Calculated properties

Sr2NiIrGe2 (Ibam, no. 72) was studied in r2SCAN+rVV10, where its mean Bader basin volume (Sr) equals 25.4 Å³, its mean Bader basin volume (Ni) equals 14.0 Å³, its mean Bader basin volume (Ir) equals 21.7 Å³ and its mean Bader basin volume (Ge) equals 29.3 Å³.

Within r2SCAN+rVV10, VS2 (vanadium disulfide) (R-3m, no. 166) is found to have a mean Bader basin volume (V) of 8.6 Å³ and a mean Bader basin volume (S) of 22.5 Å³.

Within r2SCAN meta-GGA, YbAlO3 (ytterbium orthoaluminate) (Pnma, no. 62) is found to have a mean Bader basin volume (Yb) of 11.5 Å³, a mean Bader basin volume (Al) of 3.1 Å³ and a mean Bader basin volume (O) of 11.7 Å³.

Within r2SCAN+rVV10, Ca3Sb4 (Cmcm, no. 63) is found to have a mean Bader basin volume (Ca) of 15.2 Å³ and a mean Bader basin volume (Sb) of 39.9 Å³.